DFT results

gas-phase dissociative electron attachment e⁻ + InMe(hfac) → InMe + hfac⁻, hfac: hexafluoroacetylacetonato by PBE0-D3(BJ)//ωB97X-D3(BJ) (remark: not checked against measurements) -> thermochemical reaction threshold ΔE(0 K) -1.26 eV
InGaZnO4 quenched into the amorphous state at 270 K ps⁻¹, O atom (bonded to 2 In and 2 Zn; to 2 In and 1 Zn without the defect; 2.80 Å from the defect) at interstitial H (charge -1; as a hydroxyl; nearest metals Zn at 2.6 Å, In at 2.6 Å, In at 2.7 Å, Ga at 3.0 Å and In at 3.4 Å) by HSE06 on r2SCAN geometries (remark: such values missed their lab check; a learned potential made the glass; metals trap two of the electrons, and in HSE06 such forms are almost never as stable as charge +1) -> ¹⁷O quadrupole coupling constant (C_Q) 4.48 MHz
gaseous BO⁺, singlet, cation of: boron monoxide by PBE0-D3(BJ)//ωB97X-D3(BJ) -> singlet–triplet electronic energy gap (ET − ES) 0.17 eV
OH-terminated m-HfO2(-111) (terminal OH: 2.3 nm⁻², bridging OH: 2.3 nm⁻²), O atom (bonded to Mo, and to Hf of the surface) of intact adsorbed MoO2Cl2, adsorbed at a surface density of 0.76 × 10¹⁴ per cm² by HSE06 ΔSCF on r2SCAN+rVV10 geometries (remark: its lab check passed, but had no case like this) -> binding energy Eb of the oxygen 1s level with respect to the vacuum level of the surface without adsorbates (calibrated to one measured line) 535.96 eV, XPS chemical shift of O 1s from the substrate component 0.76 eV